crystal	symmetry	functional	remark	formation energy referenced to the P-3 phases of BaTiAs2O8 and BaTiP2O8 [meV per atom]
BaTiAsPO8	P3	HSE12s	doubtful: it includes the strain energy of another functional's geometry	4.900